formula, case, theory, remark, result
Σ33 (225)[1-10] symmetric tilt grain boundary in fcc Cu, -, LAK + Landauer transport, the same calculation in r2SCAN missed its lab check; may include another fault beside the boundary; a lower structure may exist; may depend on the cell's size; the boundary changed form in its last relaxation, specific resistance 0.105 fΩ m²; mean electron reflection probability 10.6 %; Landauer conductance per area 1.010 ×10¹⁵ S/m²
hcp Ru(0001) / about 15 Å of melt-quenched TiN / hcp Ru(0001) junction, "lowest-energy of 3 small samples, layers listed bottom to top, close-packed rows parallel", LAK + Landauer transport, the same calculation in r2SCAN missed its lab check on sharp joins of pure metals; a learned potential made the glass, specific resistance 7.53 fΩ m²; mean electron reflection probability 92.8 %; Landauer conductance per area 0.1231 ×10¹⁵ S/m²
Σ3 [1-10] (22-1)/(001) asymmetric tilt boundary in fcc iridium, -, PBEsol + SOC + Landauer transport, the same calculation in r2SCAN missed its lab check, specific resistance 0.527 fΩ m²; mean electron reflection probability (incident from the (22-1) grain) 49.3 %; mean electron reflection probability (incident from the (001) grain) 50.7 %; Landauer conductance per area 0.9496 ×10¹⁵ S/m²
hcp Ru(0001)/CsCl-type OsSi(110) interface, "listed bottom to top, 15:8 surface-cell match, strain ≤ 1.2%, close-packed rows parallel", PBEsol + SOC + Landauer transport, the same calculation in r2SCAN missed its lab check on sharp joins of pure metals; an idealized interface, specific resistance 4.59 fΩ m²; mean electron reflection probability (incident from the lower Ru) 90.3 %; mean electron reflection probability (incident from the upper OsSi) 55.4 %; Landauer conductance per area 0.1587 ×10¹⁵ S/m²